DFT results

- gaseous MoH2(NH2NH)Cp: ωB97X-D3(BJ) dipole moment μ 3.83 D
- aqueous [Pt(H2O)4]²⁺, square planar, singlet: ωB97M-V/SMD//B3LYP-D4 with no outer waters HOMO level -10.311 eV, LUMO energy level (E_LUMO, potentially a diffuse state) 0.051 eV, continuum solvation free energy ΔG_solv -997.2 kJ mol⁻¹, dipole moment in the center-of-mass frame 0.65 D
- non-crystalline In–Ga–Zn oxide with [In]:[Ga]:[Zn] = 1:4:1, In atom (neighbours O at 2.09, 2.09, 2.14, 2.25 and 2.41 Å; nearest metal Ga at 3.13 Å; 4.89 Å from the defect) at an O vacancy (charge +1; the missing O was bonded to 3 Ga; nearest metals Ga at 1.8 Å, Ga at 2.0 Å, Ga at 2.2 Å, Zn at 2.9 Å and Ga at 2.9 Å): HSE06 on r2SCAN geometries (remark: not checked against measurements; a learned potential made the glass; it may ionize in a larger cell; this method's Ga and In couplings were 30 to 70% too small in two measured radicals; the isotropic part lacks core polarization; this form is never the stable one in HSE06) A_iso(¹¹⁵In) 77.0 MHz, ¹¹⁵In HFCC (smallest-magnitude principal component) 76.0 MHz, ¹¹⁵In hyperfine coupling tensor principal component (intermediate in magnitude) 76.0 MHz, largest-magnitude principal value of the ¹¹⁵In hyperfine tensor 78.0 MHz
- N vacancy near the interface of a Si3N4 layer on the polar faces of GaN, 3.4 Å into the amorphous Si3N4 from interface 1, the Ga face, (0001), of GaN against Si3N4, at a site bonded to 3 Si: HISS (remark: one site in one model; the same calculation in HSE06 missed its lab check) ε(+1/0) − E_VBM, GaN 3.22 eV, ε(0/-1) − E_VBM, GaN 3.67 eV
- scandium-doped tetragonal Hf0.5Zr0.5O2 (space group P42/nmc) with Sc on 12.5% of its cation sites and compensating vacancies on 3.12% of its O sites, clamped to the polar phase's (001) plane at 0% biaxial strain, in its own lowest orientation, one quasi-random Hf14Zr14Sc4O62 cell: HSE06 on r2SCAN+rVV10 geometries (remark: not checked against measurements) calculated energy gap (counting any defect levels) 5.7 eV
- the reaction Al(EtCp)(CH3)* → Al(EtCp)* + CH3* on Al/Ir-terminated IrAl(110): rev-vdW-DF2 (remark: this method missed its lab check; close to its periodic image, so may depend on the cell's size; a lower path, on which other bonds change too, may exist; a much lower path may exist) Ea from the adsorbed reactant 1.76 eV
- gas-phase dissociation ZrCpCl3 → ZrCl3 + Cp: ωB97M-V//ωB97X-D3(BJ) (remark: not checked against measurements) 0 K bond dissociation energy 4.23 eV
- amorphous InGaZnO4, Zn atom (bonded to 5 O; to 4 O without the defect; 3.76 Å from the defect) at an O vacancy holding one H (charge +1; as H on metal; the missing O was bonded to 1 In, 1 Ga and 1 Zn; nearest metals In at 1.9 Å, Ga at 2.3 Å, Zn at 2.4 Å, In at 2.8 Å and In at 3.4 Å): HSE06 on r2SCAN geometries (remark: such values missed their lab check; a learned potential made the glass) ⁶⁷Zn quadrupole coupling constant (C_Q) 36.9 MHz